Computed values

At the r2SCAN meta-GGA level, Mn2Pd5Pt (Pbam) shows a density of states at the Fermi level of 0.83 per eV per atom.
At the r2SCAN meta-GGA level, YMg4Ni (Pmma) shows an interband part of Im ε(ω) at a photon energy of 0.5 eV of 81, an interband part of Im ε(ω) at a photon energy of 0.75 eV of 53, an interband part of Im ε(ω) at a photon energy of 1 eV of 38, an interband part of Im ε(ω) at a photon energy of 1.25 eV of 31, an interband part of Im ε(ω) at a photon energy of 1.5 eV of 27 and an interband part of Im ε(ω) at a photon energy of 2 eV of 20.
According to r2SCAN meta-GGA, Ta5Mo4Co (P4/mmm) has an absorption cross section per unit volume of a small sphere in water from 400 to 700 nm of 12 μm²/μm³ and an absorption cross section per unit volume of a small sphere in water from 700 to 1350 nm of 4.5 μm²/μm³.
At the r2SCAN meta-GGA level, K2CrAs2 (Ibam) shows an average chromium spin moment with its induced spin polarisation included of 2 Bohr magnetons.